formula; space group; case; experiment; method; remark; result
CdSiN₂; I-42d; -; -; r2SCAN; -; "rms vibrational amplitude of cadmium along a single axis at T = 298 K 0.075 Å; rms vibrational amplitude of silicon along a single axis at T = 298 K 0.054 Å; rms vibrational amplitude of nitrogen along a single axis at T = 298 K 0.065 Å"
K₂PbO₃; P6₃/mcm; -; -; r2SCAN; -; computed VBM–CBM gap 1.7 eV
La2Ti3VO10; C222; -; -; r2SCAN+U; has imaginary modes; maximum imaginary frequency in the phonon spectrum (given as negative) -105 1/cm
Yb2IrIn8; P4/mmm; -; -; r2SCAN; without LO-TO splitting; highest-frequency Γ mode without LO–TO splitting 176 1/cm
BaAlF5; P212121; -; -; r2SCAN; -; "pressure coefficient of the highest-frequency mode 7.2 cm-1/GPa; mode Grüneisen parameter of the highest-frequency phonon 0.43; bulk modulus 43 GPa"
Li3BN2; P42/mnm; -; -; r2SCAN; without LO-TO splitting; highest-frequency Γ mode without LO–TO splitting 1724 1/cm
LuBi₃O₆; R-3; -; -; r2SCAN; -; "minimum Bi–O interatomic distance 2.12 Å; minimum Lu–O interatomic distance 2.22 Å"
iridarsenite (IrAs₂); -; n-type carriers; -; r2SCAN + SOC; The undoped crystal's own electrons and holes change the coefficient by 10 μV/K or more up to 10¹⁹ per cm³ at 900 K, and the second set's often at heavier doping and lower temperature too. Those values hang on the gap, and on giving electrons and holes the same relaxation time. r2SCAN usually makes a gap too narrow. HSE06 gives these bands a gap of 1.28 eV; "peak relaxation-time-normalized power factor at 300 K 12 ×10¹⁰ W/(m K² s); peak relaxation-time-normalized power factor at 600 K 38 ×10¹⁰ W/(m K² s); peak relaxation-time-normalized power factor at 900 K 60 ×10¹⁰ W/(m K² s)"
Hg3AsS4Br; P63mc; -; -; HSE06; -; "high-frequency relative permittivity 6.10; refractive index n 2.47; optical birefringence 0.490; reflectivity below the band gap 0.179; α_el 35.3 Å³ per formula unit"
ordered Ba₀.₅Sr₀.₅As; P-62m; n-type carriers; -; r2SCAN + SOC; The undoped crystal's own electrons and holes change the coefficient by 10 μV/K or more up to 10¹⁸ per cm³ at 600 K and up to 10¹⁹ at 900 K, and the second set's often at heavier doping and lower temperature too. Those values hang on the gap, and on giving electrons and holes the same relaxation time. r2SCAN usually makes a gap too narrow. HSE06 gives these bands a gap of 0.82 eV; maximum power factor per unit relaxation time (PF/τ) for Seebeck magnitudes ≥ 100 μV/K at 300 K 23 ×10¹⁰ W/(m K² s)
BaZrO₃; R-3c; -; BaZrO3 (cubic perovskite, Pm-3m): density 6.24 g/cm³; r2SCAN; -; "hull distance 0.0 meV per atom; cohesive energy E_c 6.85 eV/atom; ρ_calc 6.18 g/cm3"
AgBiFe₂O₆(O₂); P1; -; -; PBEsol+U; signs depend on the cell's orientation; "piezoelectric tensor component e31 0.26 C/m2; piezoelectric tensor component e32 -0.08 C/m2; piezoelectric tensor component e33 -0.01 C/m2; piezoelectric tensor component e34 0.08 C/m2; piezoelectric tensor component e35 0.11 C/m2; piezoelectric tensor component e36 0.53 C/m2"